r²SCAN predicts that N substituting for O (site 2 of 2) in a sheet of MoO2Cl2 (12.5% N) has a net spin moment of the cell of 1 μB and a largest spin moment on one atom of 0.408 μB.
BLYP gives a Hf-for-Ta substitution (HfTa) (site 1 of 2) in Bi4 O11 Ta2 in P1̄, #2 (1 in 4) a net spin moment of the cell of 0.999 μB and a largest spin moment on one atom of 0.168 μB.
LDA predicts that a P-for-Te substitution (PTe) (site 3 of 3) in a sheet of S1 Sb4 Te5 (1 in 10) (remark: doubtful) has a net spin moment of the cell of 0.000 μB and a largest spin moment on one atom of 0.000 μB.
r²SCAN predicts that a P-for-O substitution (PO) in Am1 O2 in Fm3̄m, #225 (1 in 16) has a net spin moment of the cell of 39 μB and a largest spin moment on one atom of 4.951 μB.
optPBE-vdW gives a Sb-for-Te substitution (SbTe) (next to 2 Cd, 1 Mg and 1 Zn) in Cd1 Mg2 Te4 Zn1 in Cm, #8 (1 in 16) (remark: doubtful) a net spin moment of the cell of 0.111 μB and a largest spin moment on one atom of 0.024 μB.
MVS predicts that Mo substituting for Ta in Ba3MgTa2O9 in P-3m1 (1 in 6) has a net spin moment of the cell of 1.014 μB.
r2SCAN+rVV10 predicts that a neutral Cl interstitial (Clᵢ) in Cl5 Fr2 Mo1 O1 in I4mm, #107 (36-atom cell) (remark: doubtful: the moment doesn't fit the electron count, so bands are partly filled on this k-mesh) has a net spin moment of the cell of 3.783 μB and a largest spin moment on one atom of 0.421 μB.
HSE06 predicts that a neutral vacancy on the Cs sublattice (VCs) in Cs2 F6 Na1 Ti1 in Fm3̄m, #225 (30-atom cell) has a net spin moment of the cell of 2 μB.